β-Si3N4(0001) (6.0 OH/nm², 6.0 NH/nm²), Al atom (bonded to 3 C, and to O of the surface) of intact adsorbed AlMe3, adsorbed at a surface density of 0.67 × 10¹⁴ per cm²
functional: r²SCAN+rVV10
remark: the surface is metastable, as it has a lower form
shortest bond length Al-C: 1.96 Å
longest bond length Al-C: 1.98 Å
bond length Al-O (to the surface): 1.96 Å
height above the adsorbate-free surface's top heavy atom: 1.9 Å